Computed values

Within DFT-PBEsol, the (100) surface of monoclinic InGaO3 (C2/m) (6.4 Å film) is found to have a ⟨dNN⟩ of 1.914 Å, a slab thickness between the outermost nuclei of 4.288 Å and a minimum interatomic distance of 1.852 Å.
The (010) surface of marcasite FeTe2 (Pnnm) (18.8 Å film) was studied in DFT (r2SCAN) (remark: doubtful), where its vacuum work function equals 4.89 eV.
Within DFT-PBEsol, the (111) surface plane of δ-titanium hydride (Fm-3m, #225) (23.0 Å film) is found to have a vacuum work function of 4.24 eV.
A neutral N vacancy (site 2 of 6) in InGa4AlN6 (P3m1) (36-atom cell, from the pure elements) was studied in PBEsol+D3 (remark: doubtful: it includes the strain energy of another functional's geometry), where its formation energy equals 4.26 eV.
Within DFT (r2SCAN), monoclinic ordered Na0.75Li0.25H2OCl (C2/m, #12) is found to have a maximum phonon frequency at Γ (simulation cell) of 3555 1/cm and a LiH2OCl–NaH2OCl mixing energy (Cmcm endmembers as reference) of 2.459 meV atom⁻¹.
The (111) surface plane of L12 PdFe3 (4.2 Å film) was studied in SevenNet-l3i5 (machine-learned potential), where its specific surface energy equals 1.48 J m-2.
The (010) surface of TaVO5 (P21/m) (3.7 Å film) was studied in DFT-PBE, where its E_vac − E_VBM equals 6.95 eV.
The (110) surface plane of cubic gallium nitride (9.5 Å film) was studied in DFT (r2SCAN), where its E_vac − E_VBM equals 5.94 eV. Experimentally, GaN (P63mc) has an ionisation energy of 7.5 eV (p-type; sum of electron affinity and band gap).
Within DFT-PBEsol, the (110) surface of Zr2PtCu (P4/mmm) (4.7 Å film) is found to have a N(E) within ~0.2 eV of EF of 1.467 states/eV per atom.
Mn-site Cd (site 1 of 2) in tetragonal spinel manganese(II,III) oxide (1 in 12) was studied in DFT-PBE (remark: not the ground state), where its lattice parameter along the a axis equals 5.830 Å, its c lattice constant equals 9.771 Å, its ⟨d⟩ from the doped site to its 4 NNs equals 2.176 Å and its relative change in volume per atom equals 2.006 %.
The (110) surface plane of tetragonal tantalum phosphide (I41md, #109) (5.9 Å film) was studied in DFT (r2SCAN), where its ⟨dNN⟩ equals 2.459 Å, its slab thickness between the outermost nuclei equals 4.915 Å and its minimum interatomic distance equals 2.353 Å.
trigonal ordered MoS0.5Se1.25Te0.25 (P3m1, #156) was studied in PET-OMat-S+D3(BJ) (machine-learned potential), where its bulk modulus equals 59 GPa.
Within r²SCAN+rVV10, the (110) surface plane of cubic vanadium nitride (F-43m, #216) (13.8 Å film) is found to have a vacuum work function of 4.52 eV. Experimentally, VN (Fm-3m) has a work function of 3.56 eV.
Within DFT (r2SCAN), the (110) surface of Ru2Pt2NiAl5 (P4mm) (6.5 Å film) is found to have a vacuum work function of 4.78 eV.
A neutral Ge vacancy in alpha-quartz GeO2 (P3221) (27-atom cell) was studied in HSE06@PBE (remark: doubtful), where its calculated maximum gap around the Fermi energy equals 2.277 eV. Measurements on undoped GeO2 (hexagonal, quartz type, P3121) find a band gap of 6.6 eV.
Within PET-MAD-S 1.6 (machine-learned potential), hexagonal PbAg3Y3Si2 (P-6, #174) is found to have a shear sound speed (polycrystalline) of 2.477 km/s and a Debye characteristic temperature from elastic data of 295.4 K.